Formula	System	Theory	Remark	Result
the transition state in the aqueous cleavage of the In-N bond of InCl2(H2O)-NH2 (a cluster model of InN) by acid hydrolysis with H3O⁺	3 further explicit waters, etchant at 1 mol/L, hydrolysis; at this point: In-N breaks and H transfer	ωB97M-V/SMD//B3LYP-D4	-	bond order (Wiberg) of the In–N linkage to the departing fragment 0.09; central In atomic charge (IAO) 1.35 e; partial charge on the leaving nitrogen from intrinsic atomic orbital analysis -0.83 e
aqueous species InCl2(H2O)–NH2	before any attack on the bond shown by the dash, its lowest tautomer has a proton moved	ωB97M-V/SMD//B3LYP-D4	-	bond order (Wiberg) of the In–N linkage to the departing fragment 0.40; central In atomic charge (IAO) 1.39 e; partial charge on the leaving nitrogen from intrinsic atomic orbital analysis -0.82 e; highest occupied molecular orbital (HOMO) energy -10.708 eV; LUMO eigenvalue (state may have diffuse character) 0.014 eV
intermediate of the In(OH)2(H2O)-NHIn(OH)2(H2O) + HCl reaction (InN cluster model, In–N cleavage, in water)	3 further explicit waters, etchant at 1 mol/L, its parts already together, a path on which the metal first binds the new group; at this point: with the bond whole and a new group other than water on the metal	ωB97M-V/SMD//B3LYP-D4	-	bond order (Wiberg) of the In–N linkage to the departing fragment 0.45; central In atomic charge (IAO) 1.44 e; partial charge on the leaving nitrogen from intrinsic atomic orbital analysis -1.01 e; In–Cl Wiberg index for the newly created bond 0.60
second transition state (TS2) in the mechanism by which HCl cleaves the In–N bond of In(OH)F(H2O)-NHIn(OH)2(H2O) (a cluster representing InN) in water	3 further explicit waters, etchant at 1 mol/L, its parts already together, a path on which the metal first binds the new group; at this point: In-N breaks	ωB97M-V/SMD//B3LYP-D4	-	bond order (Wiberg) of the In–N linkage to the departing fragment 0.09; central In atomic charge (IAO) 1.49 e; partial charge on the leaving nitrogen from intrinsic atomic orbital analysis -1.02 e
first transition state in the aqueous cleavage of the In-N bond of [In(OH)3-NH2]⁻ (a cluster model of InN in an alkali) by HF2⁻	3 further explicit waters, etchant at 1 mol/L, a path on which the metal first binds the new group; at this point: In-F forms	ωB97M-V/SMD//B3LYP-D4	continuum solvation is poor at so high a charge	bond order (Wiberg) of the In–N linkage to the departing fragment 0.40; central In atomic charge (IAO) 1.58 e; partial charge on the leaving nitrogen from intrinsic atomic orbital analysis -0.83 e; Wiberg bond order of the In–F bond being formed 0.09
the second transition state in the aqueous cleavage of the In-N bond of [In(OH)3-NH2]⁻ (a cluster model of InN in an alkali) by HCl	3 further explicit waters, etchant at 1 mol/L, its parts already together, a path on which the metal first binds the new group; at this point: In-N breaks	ωB97M-V/SMD//B3LYP-D4	-	bond order (Wiberg) of the In–N linkage to the departing fragment 0.08; central In atomic charge (IAO) 1.44 e; partial charge on the leaving nitrogen from intrinsic atomic orbital analysis -0.84 e